Compound, System, Method, Remark, Result
a-HfO₂ with a surface OH coverage of 6.7 per nm², "reaction O-[C4H12NSi]* + MoO2Cl2 → O-MoO2Cl* + [C4H12NSi]Cl at a full inhibitor layer of bis(dimethylamino)dimethylsilane (bound by SiMe2(NMe2)2 + H* → SiC4H12N* + C2H7N; 1.7 per nm²), less one molecule per cell,, cell footprint 1.19 nm², gas pressure set to 10 Pa", transition-state theory on optB88-vdW//r²SCAN+rVV10, not checked against measurements; one patch of a glass that a learned potential made; with estimated vibrations, base-10 logarithm of the unimolecular rate constant from the adsorbed state in s⁻¹ at 400 °C -1.5
bare TiN(100), "tricarbonyl(1,3-cyclohexadiene)ruthenium adsorbed on a full inhibitor layer of ethanol (bound by EtOH → C2H5O* + ½ H2; 6.7 per nm²), less one molecule per cell,, 1.78 nm² cell", r²SCAN+rVV10, -, min. d(H···H) between adsorbate and inhibitor 2.20 Å; height of the precursor's Ru relative to the undisturbed layer's topmost non-H atom 2.0 Å; adsorbate net charge from Bader analysis -0.01 e
"dried non-crystalline SiO₂ featuring exposed, strained Si sites and free OH groups at an areal density of 1.4 nm⁻²", "reaction O-H* + RuCp2 → O-Ru(C5H5)* + CpH (RuCp2 = bis(cyclopentadienyl)ruthenium), cell footprint 1.45 nm², gas pressure set to 10 Pa", transition-state theory on rev-vdW-DF2//r²SCAN+rVV10, not checked against measurements; one patch of a glass that a learned potential made; the slab has a lower form, Arrhenius activation energy for desorption of the gaseous product at 250 °C 1.43 eV; log10 of the rate coefficient for desorption of the gaseous product in s⁻¹ at 250 °C 4.7
clean (0001) facet of Ru, "reaction Ru(EtCp)(dmpd) → C14H19Ru* + H* (by C-H scission; Ru(EtCp)(dmpd) = (2,4-dimethylpentadienyl)(ethylcyclopentadienyl)ruthenium) at a full inhibitor layer of ethanol (bound by EtOH → C2H5O* + ½ H2; 5.7 per nm²), less one molecule per cell,, surface cell area 1.57 nm²", rev-vdW-DF2//r²SCAN+rVV10, "not checked against measurements; the inhibitors move aside, over an unknown barrier", "TS energy relative to separated reactants 1.05 eV; surface reaction barrier starting from the adsorbed state 1.58 eV; transition-state energy difference between the inhibited and uninhibited surfaces (inhibited − uninhibited, each at its best site) 2.22 eV; energy of the adsorbed products relative to the separated reactants 0.16 eV"